{"formula": "unsupported 6-cation-layer Hf0.5Zr0.5O2 (001) slab cleaved from the antipolar Pbca phase", "case": "hkl in the 10.0 × 5.2 × 5.1 Å setting, alternating-plane Hf/Zr ordering, unpassivated, 2 Y-substituted Hf sites and 1 O vacancy per 53 Å² cell, dopants in the first cation layer from the surface", "xc": "r2SCAN+rVV10", "remark": "not checked against measurements; includes a lasting rearrangement of the host", "ECN_av(Y)": 5.1, "mean Y bond distance [Å]": 2.242, "average Bader charge of Y [e]": 2.22, "distance between the two closest Y atoms [Å]": 4.11, "minimum distance r_min from Y to the O vacancy site [Å]": 2.38, "mean change in the vectors of bonds distant from the dopant sites [Å]": 0.02}
{"formula": "a free-standing (111) film of 6 cation layers cut from monoclinic (P21/c) HfO2", "case": "bare, doped with 2 Y for Hf and 1 O vacancy per 49 Å² cell, dopants in the middle layers", "xc": "r2SCAN+rVV10", "remark": "not checked against measurements", "ECN_av(Y)": 6.2, "mean Y bond distance [Å]": 2.258, "average Bader charge of Y [e]": 2.23, "distance between the two closest Y atoms [Å]": 3.54, "minimum distance r_min from Y to the O vacancy site [Å]": 1.97, "mean change in the vectors of bonds distant from the dopant sites [Å]": 0.05}